First-principles data

Within HSE06 ΔSCF on r²SCAN geometries, the O_i-N_Ge complex in Ge (at the measured lattice, charge -1, atom: Ge with 1 O at 1.77 Å, 1 N at 1.90 Å and 2 Ge at 2.44 to 2.53 Å, 1.8 Å from the defect) (remark: such values missed their lab check; one k-point can split like atoms by about 0.3 eV; it made Ge-O's shifts about four times too small) is found to have a core-level Ge 2p binding-energy shift (relative to the perfect crystal) of 0.48 eV.